Calculations on orthorhombic ordered W<sub>0.5</sub>Mo<sub>0.5</sub> [Cmme] with r2SCAN yield a D(E) averaged from about 0.2 eV below to about 0.2 eV above E<sub>F</sub> of 0.489 states/eV per atom and an average band velocity magnitude at E<sub>F</sub> of 7.765 10⁵ m/s.
Calculations on hexagonal Ru<sub>3</sub>Co [P-6m2] (+1% equibiaxial strain in (0001)) with LDA yield a D(E) averaged from about 0.2 eV below to about 0.2 eV above E<sub>F</sub> of 0.964 states/eV per atom, an average band velocity magnitude at E<sub>F</sub> of 4.425 10⁵ m/s, a spin polarization around the Fermi energy of -7.42 % and a highest spin magnetic moment among all atomic sites of 1.037 μB.
Calculations on an atomically thin sheet of Zr<sub>2</sub>VTiSe<sub>8</sub> with WC (remark: doubtful) yield a D(E) averaged from about 0.2 eV below to about 0.2 eV above E<sub>F</sub> of 0.388 states/eV per atom.
With LDA, we obtain for monoclinic ordered GaTe<sub>0.5</sub>Se<sub>0.5</sub> [Cm] a D(E) averaged from about 0.2 eV below to about 0.2 eV above E<sub>F</sub> of 0.018 states/eV per atom.
Calculations on cubic ScIr<sub>2</sub> [Fd-3m] (at the lattice parameters of ScNi<sub>2</sub>) with PBE yield a D(E) averaged from about 0.2 eV below to about 0.2 eV above E<sub>F</sub> of 0.524 states/eV per atom.
Calculations on MoP [P-6m2] (+3.6% uniaxial strain along [11-20], other dimensions held) with PBE yield a D(E) averaged from about 0.2 eV below to about 0.2 eV above E<sub>F</sub> of 0.456 states/eV per atom, an average band velocity magnitude at E<sub>F</sub> of 5.468 10⁵ m/s, an energy relative to the unstrained structure of 18.20 meV atom⁻¹ and a stress along the uniaxial loading direction (positive for tension) of 10.89 GPa.
Calculations on fcc Au with PBE yield a D(E) averaged from about 0.2 eV below to about 0.2 eV above E<sub>F</sub> of 0.285 states/eV per atom, an average band velocity magnitude at E<sub>F</sub> of 13.68 10⁵ m/s, a Voigt–Reuss–Hill shear modulus of 20.59 GPa, a polycrystalline Young's modulus (Hill) of 58.66 GPa, a C11 of 142.1 GPa and a C12 of 123.7 GPa. Experiment gives it a shear modulus of 28.2 GPa (polycrystal), a Young's modulus of 78 GPa (fcc), a C11 of 186 GPa (fcc) and a C12 of 157 GPa (fcc).
With optB88-vdW, we obtain for monoclinic CuAl<sub>3</sub> [C2/m] a D(E) averaged from about 0.2 eV below to about 0.2 eV above E<sub>F</sub> of 0.334 states/eV per atom and an average band velocity magnitude at E<sub>F</sub> of 11.34 10⁵ m/s.